Calculated properties

Formula & Case & Theory & Remark & Energy of molecular adsorption, with negative values meaning bound [eV] \\
\hline
amorphous Al₂O₃ surface bearing 7.2 OH groups per nm² & MoO2Cl2 adsorbed on a full inhibitor layer of (dimethylamino)dimethyl(octyl)silane (bound by SiMe2(nOct)(NMe2) + H* → SiC10H23* + C2H7N; 2.7 per nm²), less one molecule per cell,, 1.11 nm² cell & rev-vdW-DF2//r²SCAN+rVV10 & not checked against measurements; it binds more strongly between the inhibitors; one patch of a glass that a learned potential made; the slab has a lower form & -0.45 \\
amorphous HfO₂ surface bearing 6.7 OH groups per nm² & trimethylgallium adsorbed on a full inhibitor layer of (dimethylamino)trimethylsilane (bound by SiMe3(NMe2) + H* → SiC3H9* + C2H7N; 2.5 per nm²), less one molecule per cell,, 1.19 nm² cell & r²SCAN+rVV10 & not checked against measurements; one patch of a glass that a learned potential made & -1.10 \\
Si(100) (2×1) reconstructed surface with every dimer atom capped by one H & bis(tert-butylimido)bis(dimethylamido)molybdenum adsorbed, 2.36 nm² cell & HSE06-D3(BJ)//r²SCAN+rVV10 & not checked against measurements & -0.84 \\
bare TiN(100) & H2O adsorbed on a full inhibitor layer of trimethoxy(propyl)silane (bound by Si(nPr)(OMe)3 → SiC5H13O2* + CH3O*; 1.7 per nm²), 1.78 nm² cell & optB88-vdW//r²SCAN+rVV10 & r2SCAN+rVV10 missed its lab check on layers' densities and losses & -0.54 \\
amorphous SiO2 with 4.1 OH per nm² & bis(ethylcyclopentadienyl)ruthenium adsorbed on a full inhibitor layer of benzoic acid (bound by PhCOOH + OH* → C7H5O2* + H2O; 3.4 per nm²), less one molecule per cell,, 1.45 nm² cell & optB88-vdW//r²SCAN+rVV10 & not checked against measurements; one patch of a glass that a learned potential made; the slab has a lower form & -1.60 \\
clean Ru(0001) & tricarbonyl(trimethylenemethane)ruthenium adsorbed on a full inhibitor layer of butanoic acid (bound by nPrCOOH → C4H7O2* + ½ H2; 6.3 per nm²), less one molecule per cell,, 1.57 nm² cell & rev-vdW-DF2//r²SCAN+rVV10 & not checked against measurements & -0.29 \\
bare W(110) & tetrakis(dimethylamido)hafnium adsorbed on a full inhibitor layer of butyltrihydroxysilane (bound by Si(nBu)(OH)3 → SiC4H11O3* + ½ H2; 5.4 per nm²), less one molecule per cell,, 1.48 nm² cell & rev-vdW-DF2//r²SCAN+rVV10 & not checked against measurements; the reference layer relaxed to a lower form & -0.54 \\
clean Co(0001) & MoO2Cl2 adsorbed on a full inhibitor layer of butanal (bound by butanal → C4H7O* + ½ H2; 6.1 per nm²), less one molecule per cell,, 1.47 nm² cell & optB88-vdW//r²SCAN+rVV10 & not checked against measurements; it binds more strongly between the inhibitors; the reference layer relaxed to a lower form & -0.52 \\
amorphous MoO₃ slab with a surface OH density of 4.1 per nm², modeling the native oxide on molybdenum & tetrakis(dimethylamido)hafnium adsorbed on a full inhibitor layer of pyridine (bound by pyridine → C5H4N* + H*; 2.0 per nm²), less one molecule per cell,, 1.46 nm² cell & r²SCAN+rVV10 & not checked against measurements; one patch of a glass that a learned potential made & -1.38 \\
a-Si₂N₂O with NH₂, OH and NH surface densities of 1.7, 3.4 and 3.4 nm⁻² & tricarbonyl(2,3-dimethylbutadiene)ruthenium adsorbed, 1.18 nm² cell & optB88-vdW//r²SCAN+rVV10 & not checked against measurements; one patch of a glass that a learned potential made; the slab has a lower form & -0.99 \\
clean Cu(111) & (2,4-dimethylpentadienyl)(ethylcyclopentadienyl)ruthenium adsorbed on a full inhibitor layer of acetylacetone (enol) (bound by Hacac → C5H7O2* + ½ H2; 2.7 per nm²), 1.48 nm² cell & r²SCAN+rVV10 & not checked against measurements & -0.72 \\
(0001)-oriented wurtzite ZnO with a hydroxyl-terminated surface carrying 5.6 bridged OH groups/nm² & HfCl4 adsorbed on a full inhibitor layer of butanethiol (bound by BuSH + OH* → C4H9S* + H2O; 5.5 per nm²), 1.44 nm² cell & rev-vdW-DF2//r²SCAN+rVV10 & not checked against measurements; the polar slab has an unscreened field & -0.29 \\
clean Pt(111) & tricarbonyl(trimethylenemethane)ruthenium adsorbed on a full inhibitor layer of 3-hexyne (bound by hexyne → C6H9* + ½ H2; 3.0 per nm²), less one molecule per cell,, 1.67 nm² cell & rev-vdW-DF2//r²SCAN+rVV10 & not checked against measurements; it binds more strongly between the inhibitors & -0.09 \\
disordered RuO2 layer on Ru(0001), with 3.8 OH per nm² (a model of ruthenium's native oxide), carrying the product of O-H* + Ru(tmm)(CO)3 → O-Ru(CO)3(tmm·H)* & H2 adsorbed, 1.57 nm² cell & r²SCAN+rVV10 & not checked against measurements; one patch of a glass that a learned potential made; the reference surface relaxed to a lower form & -0.12 \\
amorphous Si₃N₄ with 4.3×10¹⁴ cm⁻² NH₂ and 4.3×10¹⁴ cm⁻² NH & HfCl4 adsorbed on a full inhibitor layer of (3-aminopropyl)triethoxysilane (bound by APTES → SiC9H22NO3* + H*; 1.7 per nm²), 1.16 nm² cell & rev-vdW-DF2//r²SCAN+rVV10 & not checked against measurements; one patch of a glass that a learned potential made; the reference layer relaxed to a lower form; the slab has a lower form & -1.63 \\
clean WC(0001) (W-terminated) & MoF6 adsorbed, 0.88 nm² cell & rev-vdW-DF2//r²SCAN+rVV10 & not checked against measurements & -2.41 \\
bare Ta(110) & (dimethylamino)trimethylsilane adsorbed, 1.23 nm² cell & rev-vdW-DF2//r²SCAN+rVV10 & this method missed its lab check on desorption & -0.94 \\
bare C54-TiSi2(001) & H2O adsorbed on a full inhibitor layer of aniline (bound by aniline → C6H6N* + H*; 4.5 per nm²), 1.57 nm² cell & RPBE//r²SCAN+rVV10 & r2SCAN+rVV10 missed its lab check on layers' densities and losses; the slab has a lower form & -0.03 \\
AlN(0001), with NH2 on three in four of the top Al atoms and NH3 on the rest, carrying the product of Mo(MeCp)(CO)2(NO) → Mo(MeCp)(CO)(NO)* + CO & H2 adsorbed, 1.00 nm² cell & r²SCAN+rVV10 & not checked against measurements; the polar slab has an unscreened field & -0.10 \\